Computed values

Crystal	Case	Functional	Remark	Result
amorphous SiO2 surface with 4.1 OH groups per nm²	band of the O-H stretch of OH bonded to Si (2 modes per cell) at the reacting site before the step O-H* + Si(nPr)Cl3 → O-Si(nPr)Cl2* + HCl, A_cell = 1.5 nm²	PBEsol	one small patch, and a learned potential made the glass	mean bond distance of the stretching bonds 0.970 angstrom
Cl-passivated Si(001)-2×1	band of the antisymmetric Si-Cl stretch of Cl bonded to Si (2 modes per cell) at the reacting site after the step SiCl2(g) + Cl* → SiCl3* (at a surface Ge atom next to Ge), A_cell = 2.4 nm²	r²SCAN+rVV10	the product may have lower forms	mean bond distance of the stretching bonds 2.030 angstrom; Cartesian IFC between the bonded atoms in the bond direction 15.8 eV/Å²
hydroxyl-terminated monoclinic HfO2(-111) with 2.3 terminal and 2.3 bridged OH per nm²	band of the O-H stretch of OH bonded to two Hf (one mode per cell) at the reacting site after the step OH* + CF3COOH → O2CCF3* + H2O, A_cell = 1.3 nm²	PBEsol	the product may have lower forms	mean bond distance of the stretching bonds 0.972 angstrom
(0001) face of beta-Si3N4 carrying 6.0 NH2 sites and 6.0 NH sites per nm²	band of the free N-H stretch of hydrogen-bonded NH2 bonded to Hf and Si (one mode per cell) at the reacting site after the step N-HfCl3* + NH3 → N-HfCl2(NH2)* + HCl (earlier: HfCl4 binds at N-H and loses Cl as HCl), A_cell = 1.5 nm²	rev-vdW-DF2	the product may have lower forms	mean bond distance of the stretching bonds 1.030 angstrom
Ge(100)-(2×1):H with one H bonded to each Ge of every dimer	band of the Ge-H stretch of GeH bonded to three Ge (8 modes per cell), A_cell = 1.3 nm²	rev-vdW-DF2	-	mean bond distance of the stretching bonds 1.557 angstrom
(0001)-oriented α-Al2O3 with a hydroxylated surface (15.3 bridging OH sites/nm²)	band of the symmetric Si-C stretch of CH3 bonded to Si (mixed with the skeletal bend at Al bonded to six O; one mode per cell) at the reacting site after the step O-H* + SiMe3Cl → O-SiMe3* + HCl, A_cell = 1.4 nm²	PBEsol	the product may have lower forms	mean bond distance of the stretching bonds 1.887 angstrom
AlN(10-10) with all Al on-top sites singly occupied by NH2 and all N on-top sites by H	band of the symmetric N-H stretch of weakly hydrogen-bonded NH2 bonded to Al (4 modes per cell) at the reacting site after the step N-H* + MoO2Cl2 → N-MoO2Cl* + HCl, A_cell = 0.9 nm²	rev-vdW-DF2	the product may have lower forms	mean bond distance of the stretching bonds 1.026 angstrom
4H-SiC(0001), with one H on each top Si atom	band of the Si-H stretch of SiH bonded to three C (3 modes per cell) at the reacting site after the step Si-H* + SiMe3(NMe2) → Si-SiMe3* + HNMe2, 1.0 nm² cell	PBEsol	the product may have lower forms	mean bond distance of the stretching bonds 1.493 angstrom
bare Ru(0001)	band of the Mo-Cl stretch of Cl bonded to Mo (one mode per cell) at the reacting site after the step MoO2Cl2 → MoOCl2* + O*, 1.0 nm² cell	PBEsol	the product may have lower forms	mean bond distance of the stretching bonds 2.264 angstrom
amorphous Si2N2O surface terminated with 1.7 NH2, 3.4 OH and 3.4 NH groups per nm²	band of the Si-O stretch of OH bonded to Si (mixed with the motion of the slab's own bonds; the higher in wavenumber of 2 such; 3 modes per cell), A_cell = 1.2 nm²	rev-vdW-DF2	one small patch, and a learned potential made the glass	mean bond distance of the stretching bonds 1.639 angstrom